We ran MACE-MPA-0 (machine-learned potential) on PdNb4 (#12) and found that its formation energy from the elements is -0.10 eV/atom. When ZnO2 (Pa-3) is calculated with GGA-PBEsol, the static relative permittivity is 10.6. We ran GGA-PBEsol on LaPtNiAl (R3m) and found that its direction-averaged resistivity scaling figure of merit (ρ_0λ) is 12.99 10⁻¹⁶ Ω m², its basal-plane resistivity scaling figure of merit (ρ_0λ) is 11.32 10⁻¹⁶ Ω m², its ρ × λ parallel to the c axis is 18.44 10⁻¹⁶ Ω m², its Poisson's ratio ν_H in the Hill approximation is 0.340, its polycrystalline P-wave velocity is 3.989 km s⁻¹ and its S-wave velocity of the polycrystalline material is 1.963 km s⁻¹. When ordered ZrMoAl0.75Ga0.25 (#38) (ε_biax = -2.4% in the (001) plane) is calculated with PET-OMat-S (machine-learned potential), the cell volume per atom is 17.7 Å³/atom. We ran SOGGA11 on In3Mo2Sb (#42) and found that its cell volume per atom is 21.8 Å³/atom. We ran GGA-PBEsol on PbAg2GeS2Se2 (#5) and found that its cell volume per atom is 23.4 Å³/atom. When ZnCd5S2Te4 (#156) is calculated with AM05, the computed band gap E_g is 0.28 eV. We ran HSE on theta-aluminum oxide (ε_biax = +1% in the (001) plane) and found that its computed direct gap E_g,dir is 6.688 eV. In the lab, unstrained Al2O3 (sapphire, R-3c) shows a band gap of 9.0 eV. When Cd3SbBr2Cl (#6) is calculated with MACE-MPA-0 (machine-learned potential), the cell volume per atom is 39.6 Å³/atom. When Rh2In3 (P-3m1) is calculated with HSE (remark: without LO-TO splitting), the highest optical phonon frequency at Γ is 196 1/cm. We ran GGA-PBEsol on bismuth oxytelluride (Bi2O2Te) (#139) (ε_biax = -1.6% in the (110) plane) and found that its cell volume per atom is 19.4 Å³/atom. We ran GGA-PBEsol on magnesium telluride (MgTe) (#216) (ε_biax = +1.6% in the (001) plane) (remark: without LO-TO splitting) and found that its highest optical phonon frequency at Γ is 237 1/cm. In experiments on unstrained MgTe (phase not stated), the zone-centre TO phonon is 235 cm⁻¹ (300 K, Raman spectroscopy). We ran r²SCAN on Ni9Pd2Li (#164) and found that its net magnetic moment μ is 0.57 μB per atom. We ran DFT-LDA on MnNi3S4 (P-43m) (-2.25% biaxial strain in the (110) plane, other dimensions held) and found that its average DOS within approximately ±0.2 eV of the Fermi level is 0.542 states/eV per atom. We ran PBEsol on HSE06 bands + SOC on Al2PAs (I-42d) and found that its 300 K electron mobility averaged over x, y and z is 501.4 cm²/Vs, its 300 K electron mobility parallel to the basal plane is 511.2 cm²/Vs, its μ_e,∥c (300 K) is 481.7 cm²/Vs, its orientation-averaged mobility of holes at room temperature is 143.2 cm²/Vs, its basal-plane μ_p at room temperature is 141.9 cm²/Vs and its hole drift mobility μ_p (∥ c, T = 300 K) is 145.9 cm²/Vs. We ran r2SCAN+rVV10 on CdGa2S4 (I-4) (on the lattice of CoGa2S4) and found that its computed band gap E_g is 2.85 eV. Experimentally, unstrained CdGa2S4 (I-4) has a band gap of 3.44 eV (single crystal, photoelectric measurements). When Nb3Mo5 (#123) (in the unit cell of Ta5Nb3) is calculated with GGA-PBEsol, the computed band gap E_g is 0.00 eV. We ran DSH on Li2RbSbBr6 (#148) (ε_biax = +1.6% in the (0001) plane) and found that its computed band gap E_g is 4.96 eV. We ran GGA-PBEsol on K4Na2PBi (P-6m2) and found that its elastic constant C44 is 8.35 GPa, its Poisson's ratio ν_H in the Hill approximation is 0.255, its polycrystalline P-wave velocity is 3.237 km s⁻¹, its S-wave velocity of the polycrystalline material is 1.856 km s⁻¹ and its Θ_D (elastic) is 189.1 K. We ran SG4 on ordered In2Sb0.5As2.5 (#44) (in the unit cell of In4GaAs5) and found that its average DOS within approximately ±0.2 eV of the Fermi level is 0.198 states/eV per atom. When MgScAu2 (Fm-3m) is calculated with r²SCAN, the formation energy from the elements is -0.79 eV/atom. We ran r2SCAN+rVV10 on ordered Ta0.75Nb0.25AsS (#6) and found that its average DOS within approximately ±0.4 eV of the Fermi level is 0.576 states/eV per atom. When ordered In0.8Al0.2N (#160) (-4.5% uniaxial strain parallel to [1-100]) is calculated with PET-OMat-S (machine-learned potential), the cell volume per atom is 14.7 Å³/atom. When ordered In0.5Al0.5N (#26) (ε_biax = -1.6% in the (010) plane) is calculated with r²SCAN, the cell volume per atom is 12.5 Å³/atom. When PdRuP (#129) is calculated with mBEEF, the average DOS within approximately ±0.2 eV of the Fermi level is 0.613 states/eV per atom. When NiIr2CoSi2 (#82) is calculated with GGA-PBEsol, the K_0 is 230 GPa. When BTe (#164) is calculated with HSE06+D3, the ρ_calc is 5.412 g/cm3, the avg. NN distance r_NN is 1.982 angstrom, the lattice parameter a is 3.548 angstrom, the cell parameter along the c axis is 7.793 angstrom and the mean bond length between the Te site and its 3 nearest neighbours is 2.285 angstrom. When Sn5S4Te (R-3m) (on the lattice of Pb5S4Te) is calculated with GGA-PBEsol (remark: without LO-TO splitting), the highest optical phonon frequency at Γ is 202 1/cm. When Zr2CaTeO8 (#65) (ε_biax = +3% in the (001) plane) is calculated with SevenNet-l3i5+D3(BJ) (machine-learned potential), the cell volume per atom is 13.6 Å³/atom. When delafossite CuScO2 (#166) (-0.8% uniaxial strain parallel to [1-100]) is calculated with r2SCAN+D3(BJ)-ATM, the static relative permittivity is 12.2. When ordered Sc0.25In0.25Al0.5N (#12) (ε_biax = +1.6% in the (100) plane) is calculated with mBJ, the computed band gap E_g is 2.74 eV. We ran GGA-PBEsol on YRhCuZn (F-43m) and found that its cell volume per atom is 16.3 Å³/atom.